DFT results

r²SCAN gives H_i at the (11-22) twin boundary in WC-type TaN (one solute atom per 0.84 nm²) (remark: not checked against measurements) an E_seg at the most stable site, relative to a bulk TaN interstitial site (negative = bound) of -1.52 eV.